According to r²SCAN with HSE06 band edges, a Nb interstitial (Nbᵢ) in monoclinic LuNbO₄ (space group P2/c, no. 13) (under the most favorable growth conditions for the defect) has a formation energy (EF = Eg/2) of 0.49 eV. According to r²SCAN with HSE06 band edges, Mn at the Sc position (MnSc) in monoclinic Sr₂BiScO₆ (space group P2₁/c, no. 14) (under the most favorable growth conditions for the defect) (remark: further charges may be stable) has a formation energy (EF = Eg/2) of 0.91 eV. At the r²SCAN with HSE06 band edges level, Ni on Lu's site in LuBiO3 (space group Pnma) (in the growth that favours it most) shows a formation energy (EF = Eg/2) of 0.07 eV. According to r²SCAN with HSE06 band edges, Ta at the Hf position (TaHf) in monoclinic Na₅Hf₂F₁₃ (space group C2/m, no. 12) (under the most favorable growth conditions for the defect) has a formation energy (EF = Eg/2) of -1.15 eV. According to r²SCAN with HSE06 band edges, vanadium at the Mg position in MgAl₂O₄ spinel (under the most favorable growth conditions for the defect) has a formation energy (EF = Eg/2) of -0.07 eV. At the r²SCAN with HSE06 band edges level, Nb vacancy in BaNb2O6 (space group Pbam) (in the growth that favours it most) shows a formation energy (EF = Eg/2) of 5.15 eV. According to r²SCAN with HSE06 band edges, an In interstitial (Inᵢ) in rhombohedral In₆WO₁₂ (space group R-3, no. 148) (under the most favorable growth conditions for the defect) has a formation energy (EF = Eg/2) of -0.03 eV. At the r²SCAN with HSE06 band edges level, Al at the Ge position (AlGe) in rhombohedral CaGe(BO₃)₂ (space group R-3, no. 148) (under the most favorable growth conditions for the defect) (remark: further charges may be stable) shows a formation energy (EF = Eg/2) of -0.05 eV. According to r²SCAN with HSE06 band edges, Bi on Mg's site in Bi2MgO4 (space group C2/m) (in the growth that favours it most) (remark: further charges may be stable) has a formation energy (EF = Eg/2) of 0.37 eV. At the r²SCAN with HSE06 band edges level, a Ga interstitial (Gaᵢ) in orthorhombic MgGaF₅ (space group C222₁, no. 20) (under the most favorable growth conditions for the defect) (remark: further charges may be stable) shows a formation energy (EF = Eg/2) of -0.80 eV. At the r²SCAN with HSE06 band edges level, Cl at the O position (Cl_O) in zircon ScVO₄ (under the most favorable growth conditions for the defect) (remark: further charges may be stable) shows a formation energy (EF = Eg/2) of 1.25 eV. According to r²SCAN with HSE06 band edges, Cl at the O position (ClO) in monoclinic LaNb₇O₁₂ (space group P2₁/c, no. 14) (2a site at x = 0, y = 0, z = 0, growth conditions giving the lowest defect formation energy) (remark: further charges may be stable) has a formation energy (EF = Eg/2) of 1.19 eV. According to r²SCAN with HSE06 band edges, interstitial Zn in rutile SnO2 (space group P42/mnm) (in the growth that favours it most) (remark: further charges may be stable) has a formation energy (EF = Eg/2) of -0.58 eV. At the r²SCAN with HSE06 band edges level, Nb at the Zr position (NbZr) in monoclinic Zr₃O₃N₂ (space group Cm, no. 8) (2a site at x = 0.67, y = 0, z = 0.19, growth conditions giving the lowest defect formation energy) shows a formation energy (EF = Eg/2) of 0.43 eV. According to r²SCAN with HSE06 band edges, Ta at the Nb position (TaNb) in orthorhombic Nb₂O₂(SO₄)₃ (space group Pna2₁, no. 33) (4a site at x = 0.06, y = 0.12, z = 0, growth conditions giving the lowest defect formation energy) has a formation energy (EF = Eg/2) of -0.04 eV. At the r²SCAN with HSE06 band edges level, O at the N position (ON) in monoclinic CaMg₃GeN₄ (space group Cm, no. 8) (2a position, fractional coordinates 0.73, 0, 0.33, equilibrated with the crystal's decomposition phases) (remark: further charges may be stable) shows a formation energy (EF = Eg/2) of 0.90 eV.